First-principles data

## (0 0 1) PtRhSi2Y surface (P4/nmm), outermost layer Y, subsurface Si and, on the other side, outermost layer Pt, subsurface 2 Si
r²SCAN results
mean surface energy: 1.94 J/m²
mean tensile surface stress averaged over directions: 1.6 N/m

## gahnite (zinc aluminate), (1 1 1) surface, outermost layer a half-occupied layer of Al, subsurface Zn
r²SCAN results
surface energy: 2.67 J/m²

## alpha-bismuth sesquioxide (P21/c)
r²SCAN results
energy of formation: -1.28 eV per atom
experiment: formation enthalpy -577 kJ/mol, or -1.196 eV/atom (298 K)

## (1 1 0) defect chalcopyrite zinc gallium sulfide surface (I-4), outermost layer a half-occupied layer of GaS2, subsurface ZnGaS2, from the bulk band edges
HSE06 results
ionization potential: 7.45 eV

## TlSbP2S6 (P21), S vacancy, site 2a at 0.09 0.7 0.23, in the growth that favours it most
r²SCAN+rVV10 with HSE06 band edges results
formation energy with Fermi level in mid gap: 0.73 eV

## alpha-spodumene (AlLiO6Si2), Si antisite on the Al site (SiAl)
r²SCAN with HSE06 band edges results
transition level above valence band (+1/-1): 6.17 eV
transition level below conduction band (+1/-1): 1.37 eV

## Cu2MoSe4 (P-42m), N substitutional on Se (NSe)
HSE06 results
transition level above valence band (0/-1): 0.45 eV
transition level below conduction band (0/-1): 0.90 eV

## Th3Tl5 (Cmcm), (001) surface, ending in ThTl3 over Tl
r²SCAN results
work function: 3.84 eV